Simulation summary

BaSrMgH₆ (P3m1) | PET-OMAD-S+D3(BJ) (machine-learned potential) | ΔH_f: -0.55 eV/atom
LaNiO₃ (R-3c), substitutional ruthenium on the nickel site (Ru(Ni)), 12.5% Ru | r2SCAN+rVV10 (remark: doubtful) | near-Fermi-level density of states (DOS, window half-width ≈ 0.4 eV): 0.137 states/eV per atom